Simulation summary

Formula	Space group	Case	Functional	Remark	Result
regular near-interface C-C bond in SiO2/polar-face 4H-SiC (model 4)	-	1.1 Å into the 4H-SiC from interface 1, the Si face, (0001), of 4H-SiC against SiO2, total charge 0, reaction: C-C + H2S → C-SH + H-C	r²SCAN	one path at one site in one model; an end point may not be fully relaxed; more than one step, with one saddle converged; not checked against measurements	E_TS relative to neutral site + H2S(g) 4.43 eV
α-cristobalite SiO2(101) with a surface chlorine density of 4.9 nm⁻²	-	etch step (*O)3SiCl + HF(g) + H2O(g) → (*O)2SiClF + *OH + H2O(g) (HF breaking the Si-O back bond, with H2O as the proton's relay), 1.63 nm² cell	RPBE//r2SCAN+rVV10	r2SCAN+rVV10 missed its lab check on barriers; the product is barely a minimum	reverse barrier from the adsorbed products -0.02 eV
perovskite BaZrO3 with 1 Ga for Zr and 1 interstitial H in 8 formula units	-	lowest arrangement found, stress-free, space group P1, pseudocubic axes a ≤ b ≤ c	LDA	the same calculation in r2SCAN+rVV10 missed its lab check	ω_soft (E ∥ a) 118 1/cm; b-axis soft-mode frequency 131 1/cm; c-axis soft-mode frequency 108 1/cm; proportion of the ionic dielectric response along a arising from the soft phonon 0.19; soft-mode fraction of the ionic dielectric constant along b 0.18; relative contribution of the soft mode to the lattice dielectric constant along c 0.18
polar orthorhombic (Pca21) HfO2 with Eu on 12.5% of the cation sites and compensating vacancies on 3.12% of the O sites	-	stress-free, one quasi-random Hf28Eu4O62 cell, uniform polarization reversal with oxygen crossing the cation planes, through Pbcm	r2SCAN+rVV10	not checked against measurements	barrier height for polarization switching 177.4 meV per formula unit; ΔE(reversed − initial), same dopant site occupancy 27.2 meV per formula unit; c-axis spontaneous polarization, half the polarization change on switching 69.2 μC/cm2
gas-phase protolysis Mo((CH3)3CN)2(N(CH3)2)2 + H2O2 → Mo((CH3)3CN)2(N(CH3)2)(OOH) + HN(CH3)2	-	-	r2SCAN-D4//ωB97X-D3(BJ)	the same calculation in ωB97M-V missed its lab check on activation energies	enthalpy barrier at 298 K with respect to the free reactants on the singlet potential energy surface -22.8 kJ/mol
GaP (gallium monophosphide)	-	point defect H_i, net spin 1 μB at charge 0 and 0 μB at charge -1, in a metastable form at charge -1	r²SCAN	one charge is never the lowest (negative U); such values missed their lab check	ΔE_rel at q = 0, initial geometry q = -1 0.24 eV; mean number of phonons emitted (Huang–Rhys factor) on relaxing in charge state 0 from the charge -1 geometry 13; effective phonon energy ħΩ in charge state 0, along the 0/-1 configuration coordinate 18 meV; ΔE_rel at q = -1, initial geometry q = 0 0.23 eV; mean number of phonons emitted (Huang–Rhys factor) on relaxing in charge state -1 from the charge 0 geometry 12; effective phonon energy ħΩ in charge state -1, along the 0/-1 configuration coordinate 18 meV
W (wolfram)	Im-3m	randomly distributed substitutional Ni on W sites, 3.0 per 100 lattice sites	PBEsol	-	root mean square deviation (RMSD) of atomic positions from the lattice sites 0.02 Å; ε_max, largest principal strain against the volume-matched perfect crystal, in any cell, ±2 pp 0.1 %
amorphous In-Ga-Zn oxide (In:Ga:Zn = 1:1:4)	-	In atom (bonded to 6 O at 2.10 to 2.37 Å), defect-free, quenched sample 6	LAK on r2SCAN geometries	such values missed their lab check, which had only other elements; a learned potential made the glass	C_Q(¹¹⁵In) 164 MHz
amorphous In-Ga-Zn-O (In:Ga:Zn = 2:1:2)	-	Ga atom (bonded to 4 O; 2.80 Å from the defect) at an O vacancy (charge +2; the missing O was bonded to 1 In, 1 Ga and 1 Zn; nearest metals Zn at 2.7 Å, Zn at 2.7 Å, Ga at 2.8 Å, In at 3.1 Å and Ga at 3.6 Å)	r²SCAN	not checked against measurements; a learned potential made the glass; includes a lasting rearrangement of the glass; without the cell's charged background, about 0.2 eV higher per unit of positive charge; with the core hole its sign may differ	initial-state gallium 1s core-electron binding energy minus its mean value in the film without defects 0.27 eV; initial-state ΔBE(Ga 1s) vs. the same atom without the defect 0.16 eV
pristine RuAl(110)	-	ordered monolayer of the phosphonic acid C4H11O3P (R-PO(OH)2 → RPO3* + H2, R = butyl), 3.19 molecules per nm², 2 per cell	r2SCAN+rVV10 on rev-vdW-DF2 geometries	not checked against measurements; r2SCAN+rVV10's magnetism here may be an artefact; the molecules pull a cation off the surface, and may etch it	monolayer formation energy per molecule from the uncoated substrate and the vapor (negative values favorable) -2.82 eV
SiO2 layer on Si(001) (model no. 3)	-	Si dangling bond (backed by three Si, a centre of the Pb family) near the interface, 0.9 Å into the Si from interface 1, total charge 0, reaction: Si-H + NH3 → Si-NH2 + H2	RPBE + transition-state theory with a kT/h prefactor	one path at one site in one model; not checked against measurements	log10(k_f/s⁻¹) with zero-point energy correction at 125 °C -1.2; log10(k_f/s⁻¹) with zero-point energy correction at 400 °C 4.8; log10 of the ZPE-corrected reverse rate constant in s⁻¹ at 125 °C -0.6; log10 of the ZPE-corrected reverse rate constant in s⁻¹ at 400 °C 5.2
hydrogen-terminated Si(001)-2×1 surface	-	reaction GeH3SiH3(g) + H* → SiH3* + GeH4(g) (exchange with a surface group; the molecule's Si atom gives one of its own H atoms to the leaving group, and takes the surface's) at a surface Ge atom next to Si, 2.36 nm² cell	r2SCAN+rVV10	not checked against measurements	activation energy from the adsorbed state 1.99 eV; TS energy relative to isolated reactants 1.63 eV; reverse barrier from the adsorbed products 2.05 eV; overall activation energy (maximum energy increase from any state to any later state, including desorption) 1.99 eV